DFT results

Co5 Ir1 (space group P-62m) was studied in r2SCAN, where its net spin moment equals 1.6 μB/atom.
B1 Be1 O4 Ti1 (space group Pnma) was studied in r2SCAN, where its bulk modulus equals 218 GPa.
Ba2 Br6 Fe4 O10 Pb1 Sr4 (space group P-4m2) was studied in r2SCAN+U, where its largest site-resolved magnetic moment equals 3.80 μB, its magnetic polarization J equals 0.00 T and its lowest energy among non-FM spin configurations, referenced to FM equals -271 meV per magnetic atom.
Within r2SCAN, Cu1 Ga1 Zn2 (space group Fm-3m) is found to have a net spin moment of 0.0 μB/atom.
The (001) surface of C3 Hf2 Mo2 (space group C2/m) was studied in r2SCAN, where its work function Φ equals 4.0 eV.
Within r2SCAN+U, CaV2O6 (space group C2/m) is found to have an atomic volume of 14 Å3/atom.
The (106) surface of Ag1 Al2 In4 Li5 Te12 (space group I-4) was studied in r2SCAN, where its surface energy per unit area equals 0.4 J/m².
Sb1 Te4 (space group P2_1/m) was studied in r2SCAN, where its charge-current spin polarization Pj (majority spin positive) equals 0.00 %, its lowest Drude plasma frequency in any crystal direction equals 2.53 eV, its free-carrier plasma frequency along the direction where it is highest equals 6.85 eV, its resistivity scaling figure of merit ρ0 × λ equals 19.1 10⁻¹⁶ Ω m², its product of bulk resistivity and mean free path along the most favourable axis equals 12.6 10⁻¹⁶ Ω m² and its resistivity scaling figure of merit ρ0 × λ (worst axis) equals 61.5 10⁻¹⁶ Ω m².